Simulation summary

Task: estimate the DFT (PBEsol) result for Cu₅Sc (#216).
Answer: formation energy -0.17 eV/atom

Task: estimate the PET-OMAD-S (machine-learned potential) result for AlGa₄Sb₆Tl (#156).
Answer: formation energy -0.06 eV/atom